Simulation summary

At the PBEsol level, SnSi5Ge6 (space group Cm) (+0.5% uniaxial strain parallel to [010]) (remark: doubtful: the gap is so narrow that the bands may be inverted) shows a directionally averaged hole effective mass (harmonic mean) of 0.118 m_0.